At the GLLB-SC level, trigonal ordered Cd<sub>0.5</sub>Zn<sub>0.5</sub>S (space group P3m1) (-0.75% uniaxial strain along [1-100]) shows a harmonic mean of the directional hole effective masses of 0.496 mₑ.
According to GGA-PBEsol, pyrochlore-type La<sub>2</sub>Zr<sub>2</sub>O<sub>7</sub> (+0.5% uniaxial strain along [111]) (remark: doubtful) has a harmonic mean of the directional hole effective masses of 0.802 mₑ.
At the RPBE level, a 2D sheet of In<sub>2</sub>SbCl (remark: doubtful) shows a harmonic mean of the directional hole effective masses of 2.437 mₑ.
According to rSCAN, trigonal LaScO<sub>3</sub> (space group P3m1) (at 2 GPa) (remark: doubtful) has a harmonic mean of the directional hole effective masses of 1.936 mₑ.
At the GGA-PBE level, monoclinic ordered Si<sub>0.5</sub>Ge<sub>2.5</sub>N<sub>4</sub> (space group Pm) (+0.75% shear strain between [010] and [001]) (remark: doubtful) shows a harmonic mean of the directional hole effective masses of 8.399 mₑ.
At the GGA-PBEsol level, rhombohedral Mg<sub>2</sub>InGa<sub>3</sub>O<sub>8</sub> (space group R-3m) (-1.6% biaxial strain in the (0001) plane) (remark: doubtful) shows a harmonic mean of the directional hole effective masses of 1.465 mₑ.
According to r²SCAN, K2TeOF4 (space group Cmcm) (remark: doubtful) has a harmonic mean of the directional hole effective masses of 6.170 mₑ.
According to r2SCAN+D3(BJ), In3AlGa2S3Se3 (space group Cm) has a harmonic mean of the directional hole effective masses of 0.396 mₑ.
At the PW91 level, InGaO3 (space group R3c) (-1.5% biaxial strain in the (11-20) plane) (remark: doubtful) shows a harmonic mean of the directional hole effective masses of 1.536 mₑ.
At the PBE+D3(BJ) level, monoclinic Hf<sub>3</sub>ZrS<sub>5</sub>Se<sub>3</sub> (space group Cm) (+1% biaxial strain in the (100) plane, other dimensions held) shows a harmonic mean of the directional hole effective masses of 0.377 mₑ, a strain energy of 2.253 meV atom⁻¹ and an avg. in-plane stress (+ = tension) of 1.527 GPa.
At the GGA-PBEsol level, AlBi2FeO6 (space group R3) (remark: doubtful) shows a harmonic mean of the directional hole effective masses of 4.059 mₑ.
At the r²SCAN level, rhombohedral ordered Sn<sub>0.5</sub>Ge<sub>2.5</sub>N<sub>4</sub> (space group R-3m) (-1.6% biaxial strain in the (11-20) plane) (remark: doubtful) shows a harmonic mean of the directional hole effective masses of 1.081 mₑ.
According to revPBE, orthorhombic ordered Sn<sub>0.75</sub>Ge<sub>0.25</sub>O<sub>2</sub> (space group Cmmm) (-3% uniaxial strain along [001]) has a harmonic mean of the directional hole effective masses of 1.544 mₑ, a strain energy of 11.03 meV atom⁻¹ and a uniaxial stress σ (positive in tension) of -9.941 GPa.
According to PBEsol+D3, monoclinic Sr<sub>3</sub>Si<sub>2</sub>Sb<sub>4</sub> (space group C2/c) has a harmonic mean of the directional hole effective masses of 0.285 mₑ.
At the LDA level, monoclinic GeSi<sub>2</sub>N<sub>4</sub> (space group P2<sub>1</sub>/m) (+1% biaxial strain in the (001) plane) shows a harmonic mean of the directional hole effective masses of 1.084 mₑ, a strain energy of 2.820 meV atom⁻¹ and an avg. in-plane stress (+ = tension) of 4.192 GPa.
According to GGA-PBE, a 2D sheet of B<sub>2</sub>PN (-0.8% uniaxial strain along a shortest lattice vector) has a harmonic mean of the directional hole effective masses of 0.305 mₑ, a strain energy of 1.304 meV atom⁻¹ and a uniaxial membrane stress (negative in compression) of -1.348 N/m.
At the GGA-PBE level, defect chalcopyrite ZnGa2Se4 (space group I-4) (+2% biaxial strain in the (001) plane) shows a harmonic mean of the directional hole effective masses of 0.309 mₑ.
According to SCAN, tetragonal Ca<sub>2</sub>TiSnO<sub>6</sub> (space group P4mm) (remark: doubtful) has a harmonic mean of the directional hole effective masses of 1.562 mₑ.
According to GGA-PBE, triclinic Na<sub>4</sub>PbO<sub>4</sub> (space group P-1) (on the lattice of Na4SnO4) (remark: doubtful) has a harmonic mean of the directional hole effective masses of 1.474 mₑ.
At the GGA-PBEsol level, monoclinic In<sub>2</sub>NbSbO<sub>8</sub> (space group Cm) (remark: doubtful) shows a harmonic mean of the directional hole effective masses of 5.515 mₑ.
At the PW91 level, InGaN2 (space group P3m1) shows a harmonic mean of the directional hole effective masses of 0.168 mₑ.
According to LDA, hexagonal ordered Na<sub>0.5</sub>Li<sub>0.5</sub>S (space group P6<sub>3</sub>/mmc) has a harmonic mean of the directional hole effective masses of 0.654 mₑ, an elastic constant C<sub>11</sub> of 62.24 GPa, an elastic constant C<sub>12</sub> of 32.11 GPa, an elastic constant C<sub>13</sub> of 18.78 GPa and an elastic constant C<sub>33</sub> of 71.12 GPa.
At the GGA-PBE level, β-Si<sub>3</sub>N<sub>4</sub> (-0.5% uniaxial strain along [0001]) shows a harmonic mean of the directional hole effective masses of 1.049 mₑ.
According to GLLB-SC, monoclinic ordered Ge<sub>0.1875</sub>Si<sub>0.8125</sub> (space group Cm) (+0.8% biaxial strain in the (001) plane) has a harmonic mean of the directional hole effective masses of 0.212 mₑ.
At the r²SCAN level, monoclinic ordered Cd<sub>0.75</sub>Zn<sub>0.25</sub>S (space group Cm) (+1.2% uniaxial strain along [100]) shows a harmonic mean of the directional hole effective masses of 0.430 mₑ, a strain energy of 0.558 meV atom⁻¹ and a uniaxial stress σ (positive in tension) of 0.698 GPa.
According to GGA-PBE, kyanite (Al2SiO5) (space group P-1) (+2% uniaxial strain along [001]) has a harmonic mean of the directional hole effective masses of 2.474 mₑ, a strain energy of 3.126 meV atom⁻¹ and a uniaxial stress σ (positive in tension) of 5.509 GPa.
According to PBE+D3, trigonal ordered Ga<sub>0.625</sub>Al<sub>0.375</sub>Se (space group P3m1) (+3% biaxial strain in the (0001) plane) has a harmonic mean of the directional hole effective masses of 0.191 mₑ.
At the PBE+D3(BJ) level, WMo3S6Se2 (space group Cm) (at 3 GPa) shows a harmonic mean of the directional hole effective masses of 0.661 mₑ.
At the GGA-PBEsol level, NaLiO (space group P63/mmc) shows a harmonic mean of the directional hole effective masses of 1.448 mₑ.
According to GGA-PBEsol, rhombohedral LiBiSn<sub>2</sub>O<sub>6</sub> (space group R3) (at 4 GPa) has a harmonic mean of the directional hole effective masses of 1.602 mₑ.
According to GGA-PBE, CaPbTi2O6 (space group P4mm) (at 7.5 GPa) has a harmonic mean of the directional hole effective masses of 0.861 mₑ.
At the GGA-PBE level, Ti2N2O (space group Cc) (-3.6% biaxial strain in the (001) plane, other dimensions held) (remark: doubtful) shows a harmonic mean of the directional hole effective masses of 1.058 mₑ.